Computed values

Compound; System; Functional; Remark; log10 of the uptake rate on WC(0001) over that on SiOCH at 250 °C; log10 of the uptake rate on WC(0001) over that on SiOCH at 350 °C
bare WC(0001), ending in W versus methylated amorphous SiO2 (a model of SiOCH), with 2.8 Si-CH3 and 1.4 OH per nm²; "initial uptake of bis(ethylcyclopentadienyl)ruthenium after the inhibitor aniline (100 Pa; a full layer wherever it stays), precursor at 10 Pa"; transition-state theory on rev-vdW-DF2//r2SCAN+rVV10 (no better than guessing on published processes); "this method missed its lab check on sticking probabilities; first steps on ideal surfaces, not a film's selectivity; one patch of a glass that a learned potential made; the slab may have a lower form; this approach missed its lab check on selectivity; uptake on SiOCH is rough; uptake on WC(0001) may be too high"; 8.2; 6.2